{"compound": "tetragonal (P42/nmc) Hf₀.₅Zr₀.₅O₂:Sr with Sr at a cation-site fraction of 6.25% and compensating V_O at an O-site fraction of 3.12%", "system": "clamped to the polar phase's (001) plane at +2% biaxial strain, in its own lowest orientation, one quasi-random Hf15Zr15Sr2O62 cell", "method": "r2SCAN+rVV10", "remark": "the tetragonal cell is distorted, and is tetragonal only on average", "Bader charge of Sr (average) [e]": 1.61, "Bader charge of Hf (average) [e]": 2.72, "Bader charge of Zr (average) [e]": 2.69, "Bader charge of O (average) [e]": -1.36}